Compound, Symmetry, Case, Theory, Remark, Result
Bi3InSb2Te9, Cm, "sheet, 1 layer", DFT (LDA), doubtful, valence band maximum below the vacuum level 5.3 eV
behoite (BeH₂O₂), -, "Au_Be defect, 1 out of 8", DFT-r2SCAN, -, calculated largest energy gap near the Fermi level 2.718 eV; calculated HOMO-LUMO energy gap ΔEHL 0.879 eV
CaNbB4, P6/mmm, "(11-20) surface, 9.3 Å film", SOGGA, -, vacuum work function 3.5 eV
CsCl-type CoSi, Pm-3m, "W substituting for Co, 6.25% W", DFT-PBEsol, -, density of states within about 0.4 eV of the Fermi energy 0.629 states/eV per atom; spin polarisation of the electronic states near the Fermi level -26.47 %; total magnetic moment per cell 6.981 μ_B; maximum local spin moment 0.781 μ_B
Ba₂V₃O₉, #4, -, DFT-HSE06, doubtful, calculated largest energy gap near the Fermi level 2.886 eV
Al₅Se₈(001), #216, thickness t = 5.2 Å, DFT-HSE06, -, calculated band gap Eg 0.0 eV
CaCu₂Si, #194, "Zn_Cu defect, 1 out of 16", optB88-vdW, doubtful, density of states within about 0.4 eV of the Fermi energy 0.338 states/eV per atom
Nb₄Co₂Ag, #65, -, DFT-HSE06, -, formation enthalpy 0.3 eV atom⁻¹
Ga₄N₂PAs, #38, "Sb_As defect, 1 out of 6", r2SCAN+D3(BJ), -, substitution energy 1.8 eV
ordered In₀.₆Ga₀.₄P₀.₄As₀.₆(010), #8, thickness t = 8.2 Å, DFT (LDA), doubtful: it includes the strain energy of another functional's geometry, surface energy γ 0.7 J m-2
Co₆Ga₂Al₄ZnIn, #12, -, PET-OMat-S (machine-learned potential), -, S-wave velocity of the polycrystalline material 3.297 km/s; Debye temperature from elastic wave velocities 457.3 K
In₃P₂As(100), #31, thickness t = 10.5 Å, rVV10, -, CBM depth below vacuum 4.4 eV
WTi₃C₄(100), #139, thickness t = 10.7 Å, DFT-r2SCAN, -, surface energy γ 1.6 J m-2
Mg3SeTe2, Cc, -, WC, doubtful, mh* (harmonic average over directions) 0.543 m0
AlB2-type HfB₂, #191, "Na_Hf defect, 1 out of 8", PET-OMat-S (machine-learned potential), -, substitution energy 4.4 eV
LaAuAs, #194, -, TM, -, density of states within about 0.4 eV of the Fermi energy 0.652 states/eV per atom
M-TbTaO₄, -, -, HISS, -, net magnetization 1.0 μB/atom
Hf₅CoZn₄(110), #123, thickness t = 4.6 Å, SevenNet-l3i5 (machine-learned potential), -, surface energy γ 1.3 J m-2
SrLaSi₃(001), #63, thickness t = 14.1 Å, DFT-PBEsol, -, density of states within about 0.2 eV of the Fermi energy 0.548 states/eV per atom
ordered In₀.₈₇₅Ga₀.₁₂₅Se₀.₈₇₅S₀.₁₂₅, #6, "neutral V_In defect (site 2 of 7), 32-atom supercell, referenced to the pure elements", PET-MAD-S 1.6+D3(BJ) (machine-learned potential), -, defect formation enthalpy ΔHf 2.6 eV
MoP₂(100), #36, thickness t = 7.8 Å, r2SCAN+rVV10, -, vacuum work function 4.4 eV
ScRu₄Sn₆(001), #121, thickness t = 4.9 Å, DFT-r2SCAN, -, avg. NN distance rNN 2.765 Å; film thickness t from the outermost nuclear positions 3.699 Å; minimum atomic pair distance r_min 2.695 Å
Ga₂AlAs₂Sb, #6, "neutral V_Al defect (next to 3 As and 1 Sb), calculated in a cell of 24 atoms", DFT-r2SCAN, -, mean radial displacement of the defect's first coordination shell (positive outward) -0.182 Å; largest host-atom relaxation distance 0.492 Å
Ge₁₁C(100), #5, thickness t = 12.2 Å, WC, -, vacuum work function 4.4 eV
YVGe(001), #129, thickness t = 7.6 Å, r2SCAN+D3(BJ), -, calculated band gap Eg 0.0 eV
Pb₃Sn₃SSe₅, #156, "Sb_Sn defect (site 2 of 3), 1 out of 12", DFT-r2SCAN, -, calculated largest energy gap near the Fermi level 0.296 eV; calculated HOMO-LUMO energy gap ΔEHL 0.000 eV
LaAu₆Si₂, #123, "neutral Laᵢ defect, 36-atom supercell, referenced to the pure elements", DFT-r2SCAN, "doubtful: the cell, or its vacuum, may be too small for this result", defect formation enthalpy ΔHf 1.9 eV
In₅Al₂N₂P₅, #44, -, DFT-HSE06, -, calculated largest energy gap near the Fermi level 0.551 eV; calculated HOMO-LUMO energy gap ΔEHL 0.551 eV
Mg₃Y₃IrPt₂(101̄0), #189, thickness t = 6.3 Å, DFT-r2SCAN, -, vacuum work function 3.3 eV
KYIn2Br6, R3, "neutral Y-on-In antisite (site 2 of 2), 30-atom cell", DFT-r2SCAN, -, total magnetic moment per cell 2.001 μ_B; maximum local spin moment 0.568 μ_B
CuO₂Br(112̄0), #166, thickness t = 6.3 Å, DFT-PBEsol, -, net magnetization 0.0 μB/atom
Ru₂Co₃Al₅, #123, "neutral Ru_Co defect (14-fold site), calculated in a cell of 40 atoms", DFT-r2SCAN, -, mean radial displacement of the defect's first coordination shell (positive outward) 0.019 Å; largest host-atom relaxation distance 0.048 Å